Calculated properties

| Formula | Symmetry | Case | Method | Remark | Result |
|---|---|---|---|---|---|
| In5NAs4 | I-4 | neutral In vacancy (next to 1 N), 30-atom cell | r²SCAN+D3(BJ)-ATM | - | calculated energy separation between the highest filled and lowest empty states 0.000 eV |
| CsCdBr₂Cl | P4/mmm | - | PBEsol | - | average volume per atom 31.2 Å3/atom |
| Mn₂Hf₃S₈ | C2/m | - | PBEsol | doubtful: two programs disagree under PBEsol | average volume per atom 20.2 Å3/atom |
| Ca₆La₃Al₂GaN₃ | C2/m | - | PBEsol | - | density of states within about 0.4 eV of the Fermi energy 0.804 states/eV per atom; enthalpy of mixing ΔH_mix from the P4/mmm end members Ca₂LaAlN and Ca₂LaGaN 0.361 meV per atom |
| Co4FePtNi12 | P-1 | - | MACE-MPA-0 (machine-learned potential) | - | Hill shear modulus 101.2 GPa; E_VRH 262.2 GPa; highest Gamma-point phonon wavenumber of the calculated cell 270.1 cm⁻¹; enthalpy of mixing ΔH_mix from the C2/m end members Co₂FeNi₆ and Co₂PtNi₆ 2.484 meV per atom; νH 0.295; polycrystalline longitudinal elastic wave velocity vl 5.991 km s⁻¹ |
| VPd3 | Pm-3m | K substituting for V, 1 in 8 | HSE06 | - | density of states within about 0.4 eV of the Fermi energy 0.623 states/eV per atom; spin polarization near the Fermi level 39.32 %; total spin moment per cell 12.09 Bohr magnetons; largest single-site spin moment (m_max) 2.120 Bohr magnetons |
| ScZrS (100) surface | P4/nmm | d_slab = 3.6 Å | SG4 | - | E_vac − EF 3.22 eV |
| Pb2CdSnSe4 | R3m | (11-20) surface, 4.2 Å film | PBEsol | - | IP 4.95 eV |
| VCo₃ | Pm3̄m | point defect Ag_Co, on 1 of 24 sublattice sites | HSE06 | - | density of states within about 0.4 eV of the Fermi energy 0.389 states/eV per atom |
| FeCo₂Pt₃Ni₂ | P4mm | - | EAM (force field) | doubtful: it relaxed to a cell whose proportions differ from the given one's by over 8% | bulk modulus B0 215 GPa |
| Hf₂TiO₆ (001) surface | P4₂/mnm | d_slab = 4.7 Å | HSE06 | - | calculated Eg 3.39 eV |
| lead diselenide (110) surface | Pa3̄ | d_slab = 7.6 Å | HSE12 | doubtful: it includes the strain energy of another functional's geometry | surface energy γ 0.35 J m-2 |